First-principles data

Formula & Symmetry & Case & Method & Result \\
\hline
Bi2Se3O10 & C2/c & Se-site Te (Te_Se) (4-fold site), 1/6 substitution & r2SCAN & lattice constant a 16.14 Å; lattice constant b 7.669 Å; lattice constant c 8.132 Å; mean distance from the doped site to its 4 nearest neighbours 1.819 Å; change in volume per atom 3.325 % \\
Sc4Te4Se (110) & C2/m & 3.8 Å thick film & r2SCAN & density of states within about 0.2 eV of the Fermi level 0.549 states/eV per atom \\